DFT results

AgBCsPd14S2 [P1] by r2SCAN => formation energy per atom -0.23 eV atom⁻¹
Nb2CTeSe [P321] by r2SCAN+rVV10 => formation energy per atom -0.76 eV atom⁻¹
BaPd [P63/mmc] by r2SCAN => formation energy per atom -0.59 eV atom⁻¹
IrNb7O40ReTa7 [P1] by r2SCANh => formation energy per atom -2.71 eV atom⁻¹
Na2BeSiSe4 [C2] by r2SCAN => formation energy per atom -0.97 eV atom⁻¹
ClN47W24 [P1] by r2SCAN => formation energy per atom -0.29 eV atom⁻¹
As2NaNbSi2Zr [Pmm2], ISPIN = 1 by r2SCAN => formation energy per atom -0.69 eV atom⁻¹
Ba35GeO36 [P3m1] by r2SCAN => formation energy per atom -2.67 eV atom⁻¹